{"compound": "Co2Ag3Cu2", "space_group": "Cm", "system": "neutral Co vacancy (next to 5 Ag, 2 Co and 5 Cu), 35-atom cell", "method": "DFT (PBEsol)", "DOS within ~0.4 eV of EF [states/eV per atom]": 0.908, "spin polarization P close to the Fermi level [%]": -65.71, "total spin magnetic moment of the cell [Bohr magnetons]": 14.69, "highest spin magnetic moment among all atomic sites [Bohr magnetons]": 1.671}
{"compound": "V3Cr3Mn2", "space_group": "Pmmm", "system": "Ni substituting for Cr (next to 2 Cr and 6 V), 1 in 12", "method": "DFT (r2SCAN)", "DOS within ~0.4 eV of EF [states/eV per atom]": 0.628}
{"compound": "intermetallic MgTiGa2", "space_group": "No. 123", "system": "substitutional Al impurity at the Mg site, 1 in 8", "method": "hybrid DFT (HSE06)", "DOS within ~0.4 eV of EF [states/eV per atom]": 0.316}
{"compound": "B2 RuV", "system": "substitutional Ca impurity at the vanadium site, 12.5% Ca", "method": "hybrid DFT (HSE06)", "DOS within ~0.4 eV of EF [states/eV per atom]": 0.447, "spin polarization P close to the Fermi level [%]": 66.49, "total spin magnetic moment of the cell [Bohr magnetons]": 5.734, "highest spin magnetic moment among all atomic sites [Bohr magnetons]": 1.705}
{"compound": "La2BiO2", "space_group": "I4/mmm", "system": "C substituting for O, 1 in 10", "method": "HSEsol", "DOS within ~0.4 eV of EF [states/eV per atom]": 0.185}
{"compound": "CaY2Cu6", "space_group": "P6/mmm", "system": "neutral Cu vacancy, 27-atom cell", "method": "DFT (PBEsol)", "DOS within ~0.4 eV of EF [states/eV per atom]": 0.578}
{"compound": "intermetallic YFePd6", "space_group": "No. 123", "method": "DFT (PBEsol)", "DOS within ~0.4 eV of EF [states/eV per atom]": 0.743, "spin polarization P close to the Fermi level [%]": -13.22, "highest spin magnetic moment among all atomic sites [Bohr magnetons]": 3.368}
{"compound": "intermetallic ZnIn2", "space_group": "No. 225", "system": "substitutional Hg impurity at the In site, 1 in 16", "method": "vdW-DF-cx", "remark": "doubtful", "DOS within ~0.4 eV of EF [states/eV per atom]": 0.347}
{"compound": "Pd4Ge (palladium germanide)", "space_group": "No. 65", "method": "OFR2", "DOS within ~0.4 eV of EF [states/eV per atom]": 0.493}
{"compound": "intermetallic Hf3NbV8", "space_group": "No. 8", "method": "DFT (r2SCAN)", "DOS within ~0.4 eV of EF [states/eV per atom]": 1.759}
{"compound": "intermetallic W6Mo", "space_group": "No. 69", "system": "substitutional Ta impurity at the Mo site, 14.3% Ta", "method": "r2SCAN+SOC", "DOS within ~0.4 eV of EF [states/eV per atom]": 0.401}
{"compound": "ordered MgIn0.8Ga0.2", "space_group": "No. 123", "method": "r2SCAN+D3(BJ)-ATM", "DOS within ~0.4 eV of EF [states/eV per atom]": 0.345}